Calculated properties

low-density amorphous InGaZnO$_4$ (5.24 g/cm³), H atom (neighbours Ga at 1.67 Å (which has 3 O), Ga at 1.90 Å (2 O); nearest O at 2.66 and 2.75 Å) at an O vacancy holding one H (charge 0; as H on metal; the missing O was bonded to 2 Ga and 1 Zn; nearest metals Ga at 2.1 Å, Ga at 2.5 Å, Zn at 2.7 Å, Ga at 3.4 Å and In at 3.4 Å) / r2SCAN (remark: a learned potential made the glass; this form is never the stable one in HSE06) / net s spin on the atom (in its PAW sphere): 0.013 electrons